DFT results

When Lu1 Mg3 (Pm-3m) is calculated with PBE+U, the average volume per atom is 24.5 Å^3/atom.
We ran MACE-MPA-0 (machine-learned potential) on ordered In0.5Ga0.5FeO3 (P-3m1) ((10-10) biaxial strain, ε = +0.75%) and found that its strain energy is 0.680 meV atom⁻¹ and its average in-plane stress (σ_xx + σ_yy)/2 (tensile > 0) is 1.237 GPa.
When C2 Mo3 (Pnma) (lattice parameters set to Cr3C2 values) is calculated with PBE, the avg. NN distance r_NN is 2.037 Å and the average distance from the Mo site to its first coordination shell is 2.051 Å.
When Cr1 Mo4 N8 Zr3 (P3m1) (-1.6% [0001] uniaxial strain) is calculated with PET-OMat-S (machine-learned potential), the average volume per atom is 10.8 Å^3/atom.